First-principles data

## tetragonal gold(I) bromide [#138]
DFT-LDA results
shear modulus (Hill average): 9.32 GPa
Young's modulus (Hill average): 24.89 GPa
elastic constant C11: 41.35 GPa
elastic constant C12: 31.86 GPa
elastic constant C13: 16.48 GPa

## cubic scandium monotelluride [#225]
PET-OMat-S (machine-learned potential) results
shear modulus (Hill average): 22.25 GPa
Young's modulus (Hill average): 59.83 GPa
elastic constant C11: 146.2 GPa
elastic constant C12: 23.30 GPa
elastic constant C44: 9.43 GPa

## Li2VFeS4 [C2/m]
SevenNet-0 (machine-learned potential) results
shear modulus (Hill average): 21.48 GPa
Young's modulus (Hill average): 56.27 GPa

## orthorhombic lithium metatitanate [#71]
GGA-PBEsol results
shear modulus (Hill average): 97.37 GPa
Young's modulus (Hill average): 235.2 GPa
Poisson's ratio (Hill average): 0.208
longitudinal speed of sound in a polycrystal: 8.592 km/s
transverse speed of sound in a polycrystal: 5.218 km/s

## cubic cobalt [#227]
PET-OMat-S (machine-learned potential) results
shear modulus (Hill average): 77.56 GPa
Young's modulus (Hill average): 202.4 GPa
energy relative to the hcp structure: 205.9 meV/atom
experimental value: Co (P63/mmc): shear modulus 76.5 GPa; Co (α): Young's modulus 210 GPa (298 K)

## monoclinic Pd3PtGe2Si2 [#6]
MACE-MPA-0 (machine-learned potential) results
shear modulus (Hill average): 50.02 GPa
Young's modulus (Hill average): 133.2 GPa

## tetragonal PbTiO2Te [#123]
SevenNet-l3i5 (machine-learned potential) results
shear modulus (Hill average): 30.53 GPa
Young's modulus (Hill average): 82.74 GPa
elastic constant C11: 220.8 GPa
elastic constant C12: 148.1 GPa
elastic constant C13: 26.26 GPa
elastic constant C33: 116.4 GPa

## NbAs [I41md], on the lattice of NbP
SevenNet-l3i5 (machine-learned potential) results
shear modulus (Hill average): 81.61 GPa
Young's modulus (Hill average): 223.4 GPa
elastic constant C11: 389.8 GPa
elastic constant C12: 278.8 GPa
elastic constant C13: 242.7 GPa
elastic constant C33: 301.9 GPa

## tetragonal LiNa2SbI6 [#83]
SevenNet-l3i5+D3(BJ) (machine-learned potential) results
shear modulus (Hill average): 6.31 GPa
Young's modulus (Hill average): 17.01 GPa
elastic constant C11: 22.28 GPa
elastic constant C12: 17.05 GPa
elastic constant C13: 10.45 GPa
elastic constant C33: 54.89 GPa

## cubic rubidium germanium bromide [#221], at 2 GPa
PET-OMat-S (machine-learned potential) results
shear modulus (Hill average): 13.99 GPa
Young's modulus (Hill average): 36.53 GPa
elastic constant C11: 67.83 GPa
elastic constant C12: 13.14 GPa
elastic constant C44: 8.61 GPa
Poisson's ratio (Hill average): 0.306

## trigonal ordered In0.5Ga0.25Al0.25Sb [#156]
GGA-PBE results
shear modulus (Hill average): 22.68 GPa
Young's modulus (Hill average): 57.44 GPa
elastic constant C11: 73.03 GPa
elastic constant C12: 28.03 GPa
elastic constant C13: 19.68 GPa
elastic constant C33: 88.54 GPa

## trigonal MoSSe [#164]
PET-OMat-S+D3(BJ) (machine-learned potential) results
shear modulus (Hill average): 33.54 GPa
Young's modulus (Hill average): 83.76 GPa
elastic constant C11: 189.3 GPa
elastic constant C12: 49.50 GPa
elastic constant C13: 14.28 GPa
elastic constant C33: 58.14 GPa

## cubic ordered Mg0.75Zn0.25O [#221]
PBE+D3(BJ) results
shear modulus (Hill average): 116.7 GPa
Young's modulus (Hill average): 281.9 GPa
elastic constant C11: 293.7 GPa
elastic constant C12: 93.96 GPa
elastic constant C44: 129.5 GPa

## tetragonal AgAlSi2N4 [#82]
PET-OMAD-S+D3(BJ) (machine-learned potential) results
shear modulus (Hill average): 94.12 GPa
Young's modulus (Hill average): 247.2 GPa
elastic constant C11: 301.1 GPa
elastic constant C12: 188.4 GPa
elastic constant C13: 175.6 GPa
elastic constant C33: 304.4 GPa

## Si [Ia-3]
PW91 results
remark: doubtful
shear modulus (Hill average): 63.83 GPa
Young's modulus (Hill average): 152.5 GPa
Poisson's ratio (Hill average): 0.194
Vickers hardness (empirical estimate): 9.638 GPa
longitudinal speed of sound in a polycrystal: 8.179 km/s
transverse speed of sound in a polycrystal: 5.037 km/s
experimental value: Si (Fd-3m): shear modulus 65 GPa (single crystal, approximate), Young's modulus 165 GPa (bulk), Poisson's ratio 0.23 (substrate, approximate), longitudinal speed of sound 9.04 km/s, transverse speed of sound 5.34 km/s; Si (cubic, Fd-3m): Knoop hardness 1150 kgf/mm² (298 K)

## Al2PAs [R3m]
PET-OMat-S+D3(BJ) (machine-learned potential) results
shear modulus (Hill average): 42.86 GPa
Young's modulus (Hill average): 109.2 GPa
elastic constant C11: 146.5 GPa
elastic constant C12: 52.21 GPa
elastic constant C13: 42.45 GPa
elastic constant C33: 157.4 GPa